Calculated properties

At the r2SCAN level, hexagonal Ni2HfSb (P63/mmc) shows a volume of 15.6 Å³ per atom. According to r2SCAN+rVV10, the (010) face of monoclinic Cd3TeSe2 (Cc) has an ionization potential of 5.82 eV. According to r2SCAN, tetragonal MnGaSn (I4/mmm) (remark: the magnetic order is undecided) has a largest atomic moment of 3.63 μB, a magnetisation of 0.00 T, a size of the spin polarisation at Fermi level of 0.00 % and a lead of parallel spins over the best other order of -4 meV per magnetic atom. At the r2SCAN+rVV10 level, a neutral Se vacancy in rhombohedral Rh3InSnSe2 (R-3m) (Se-rich) shows a formation energy of 2.75 eV.